DFT results

crystal & case & theory & remark & contact hyperfine parameter for O-17 [MHz] & principal value of A(¹⁷O) with the smallest magnitude [MHz] & oxygen-17 principal hyperfine parameter A of intermediate magnitude [MHz] & largest-magnitude principal component of the oxygen-17 hyperfine interaction [MHz] \\
\hline
InGaZnO$_4$ (amorphous, low density, 5.53 g/cm³) & O atom (neighbours Ga at 1.81 Å (which has 4 O), Ga at 1.88 Å (4 O), In at 2.18 Å (4 O); 3.3 Å from the defect) at an O vacancy holding one H (charge 0; as H on metal; the missing O was bonded to 2 In and 1 Zn; nearest metals In at 1.9 Å, In at 2.3 Å, Zn at 2.4 Å, In at 3.2 Å and Zn at 3.3 Å) & r2SCAN & not checked against measurements; a learned potential made the glass; this form is never the stable one in HSE06 & -58.4 & -51.7 & -51.8 & -71.7 \\
non-crystalline In–Ga–Zn oxide with [In]:[Ga]:[Zn] = 1:3:2 & O atom (neighbours Ga at 1.82 Å (which has 3 O), Ga at 1.87 Å (4 O), Zn at 1.96 Å (4 O); 2.89 Å from the defect) at an O vacancy (charge +1; the missing O was bonded to 3 Ga; nearest metals Ga at 1.7 Å, Ga at 1.9 Å, Ga at 2.2 Å, Ga at 3.4 Å and Ga at 3.5 Å) & LAK on r²SCAN geometries & not checked against measurements; a learned potential made the glass; this form is never the stable one in HSE06 & -37.8 & -25.9 & -26.2 & -61.4 \\
non-crystalline In–Ga–Zn oxide with [In]:[Ga]:[Zn] = 10:1:1 & O atom (neighbours In at 2.16 Å (which has 5 O), In at 2.17 Å (4 O), In at 2.20 Å (5 O), In at 2.28 Å (6 O); 2.92 Å from the defect) at an O vacancy (charge +1; the missing O was bonded to 3 In; nearest metals In at 2.0 Å, In at 2.2 Å, In at 2.3 Å, In at 3.1 Å and In at 3.6 Å) & HSE06 on r²SCAN geometries & not checked against measurements; a learned potential made the glass; it may ionize in a larger cell; this form is never the stable one in HSE06 & -65.3 & -56.1 & -56.3 & -83.6 \\
a-Ga-Zn-O (cation ratio Ga:Zn = 2:1) & O atom (neighbours Ga at 1.88 Å (which has 4 O), Ga at 1.89 Å (3 O), Ga at 1.92 Å (4 O); 3.13 Å from the defect) at an O vacancy (charge +1; the missing O was bonded to 3 Ga; nearest metals Ga at 1.8 Å, Ga at 1.8 Å, Ga at 2.6 Å, Ga at 3.5 Å and Ga at 3.5 Å) & LAK on r²SCAN geometries & not checked against measurements; a learned potential made the glass; this form is never the stable one in HSE06 & -59.2 & -47.4 & -47.9 & -82.2 \\
a-In-Zn-O (cation ratio In:Zn = 1:2) & O atom (neighbours Zn at 1.99 Å (which has 4 O), Zn at 2.02 Å (4 O), Zn at 2.07 Å (4 O), In at 2.25 Å (5 O); 3.0 Å from the defect) at an O vacancy (charge +1; the missing O was bonded to 2 In and 1 Zn; nearest metals Zn at 1.7 Å, In at 1.8 Å, In at 2.3 Å, In at 3.3 Å and Zn at 3.6 Å) & LAK on r²SCAN geometries & not checked against measurements; a learned potential made the glass; this form is never the stable one in HSE06 & -41.9 & -27.9 & -28.3 & -69.5 \\
non-crystalline In–Ga–Zn oxide with [In]:[Ga]:[Zn] = 5:1:3 & O atom (neighbours Ga at 1.79 Å (which has 3 O), Zn at 2.01 Å (4 O), In at 2.16 Å (6 O); 3.21 Å from the defect) at an O vacancy (charge +1; the missing O was bonded to 2 In, 1 Ga and 1 Zn; nearest metals Ga at 2.1 Å, In at 2.2 Å, In at 2.5 Å, Zn at 2.5 Å and In at 3.5 Å) & r2SCAN & not checked against measurements; a learned potential made the glass; the structure isn't a minimum in HSE06; it may ionize in a larger cell; this form is never the stable one in HSE06 & -30.0 & -22.5 & -22.7 & -44.9 \\
non-crystalline In–Ga–Zn oxide with [In]:[Ga]:[Zn] = 1:3:6 & O atom (neighbours Ga at 1.78 Å (which has 3 O), Ga at 1.85 Å (4 O), Zn at 2.10 Å (5 O); 3.04 Å from the defect) at an O vacancy (charge +1; the missing O was bonded to 1 Ga and 3 Zn; nearest metals Ga at 1.8 Å, Zn at 1.9 Å, Zn at 2.1 Å, Zn at 2.6 Å and Ga at 3.1 Å) & LAK on r²SCAN geometries & not checked against measurements; a learned potential made the glass; this form is never the stable one in HSE06 & -26.4 & -16.9 & -17.1 & -45.2 \\
a-In-Ga-O (cation ratio In:Ga = 1:5) & O atom (neighbours Ga at 1.89 Å (which has 3 O), Ga at 2.03 Å (5 O), In at 2.29 Å (6 O); 2.49 Å from the defect) at an O vacancy (charge +1; the missing O was bonded to 3 Ga; nearest metals Ga at 1.6 Å, Ga at 1.8 Å, Ga at 2.1 Å, Ga at 3.2 Å and Ga at 3.9 Å) & r2SCAN & not checked against measurements; a learned potential made the glass; this form is never the stable one in HSE06 & -49.2 & -34.2 & -34.9 & -78.7 \\
a-In-Ga-O (cation ratio In:Ga = 1:1) & O atom (neighbours Ga at 2.00 Å (which has 4 O), Ga at 2.12 Å (5 O), In at 2.21 Å (5 O), In at 2.32 Å (6 O); 2.07 Å from the defect) at an O vacancy (charge +1; the missing O was bonded to 3 In and 1 Ga; nearest metals Ga at 2.1 Å, In at 2.1 Å, In at 2.3 Å, In at 2.5 Å and Ga at 3.3 Å) & LAK on r²SCAN geometries & not checked against measurements; a learned potential made the glass; this form is never the stable one in HSE06 & -69.1 & -60.4 & -60.5 & -86.4 \\
non-crystalline In–Ga–Zn oxide with [In]:[Ga]:[Zn] = 3:2:1 & O atom (neighbours Zn at 2.02 Å (which has 4 O), In at 2.20 Å (5 O), In at 2.26 Å (4 O), In at 2.28 Å (6 O); 2.2 Å from the defect) at an O vacancy (charge +1; the missing O was bonded to 3 In and 1 Ga; nearest metals In at 1.6 Å, Ga at 2.0 Å, In at 2.5 Å, In at 2.7 Å and Zn at 3.3 Å) & LAK on r²SCAN geometries & not checked against measurements; a learned potential made the glass; it may ionize in a larger cell; this form is never the stable one in HSE06 & -92.0 & -89.0 & -89.0 & -99.0 \\
non-crystalline In–Ga–Zn oxide with [In]:[Ga]:[Zn] = 1:4:1 & O atom (neighbours Ga at 1.87 Å (which has 4 O), Ga at 1.91 Å (4 O), Ga at 1.95 Å (4 O); 2.6 Å from the defect) at an O vacancy (charge +1; the missing O was bonded to 3 Ga; nearest metals Ga at 1.7 Å, Ga at 2.0 Å, Ga at 2.1 Å, Ga at 2.8 Å and Ga at 3.4 Å) & r2SCAN & not checked against measurements; a learned potential made the glass; this form is never the stable one in HSE06 & -43.7 & -35.3 & -35.5 & -60.3 \\
a-In-Ga-O (cation ratio In:Ga = 2:1) & O atom (neighbours Ga at 1.86 Å (which has 3 O), In at 2.10 Å (5 O), In at 2.16 Å (5 O); 3.18 Å from the defect) at an O vacancy holding one H (charge 0; as H on metal; the missing O was bonded to 2 In and 1 Ga; nearest metals In at 1.9 Å, In at 2.0 Å, Ga at 2.7 Å, In at 3.4 Å and In at 3.6 Å) & r2SCAN & not checked against measurements; a learned potential made the glass; it may ionize in a larger cell; this form is never the stable one in HSE06 & -39.1 & -25.4 & -26.1 & -65.8 \\